{"formula": "tetragonal lithium barium silicide Li₂BaSi₂", "sg": "I4/mmm, No. 139", "xc": "DFT-PBE", "density [g/cm^3]": 3.10, "ΔE vs. competing phases [meV atom⁻¹]": 70, "energy of cohesion [eV atom⁻¹]": 3.15, "density of states at the Fermi level [per eV per atom]": 0.53}
{"formula": "trigonal AsSeS", "sg": "P3₁21, No. 152", "xc": "DFT-r2SCAN", "density [g/cm^3]": 3.42, "energy of cohesion [eV atom⁻¹]": 2.88}